[TM] Au4SnSiS6 (space group Cm) (remark: doubtful: it relaxed to a cell whose proportions differ from the given one's by over 8%): theoretical energy gap = 0.75 eV
[SevenNet-0 (machine-learned potential)] BaVN2 (space group P4/nmm): enthalpy of formation = -1.03 eV atom⁻¹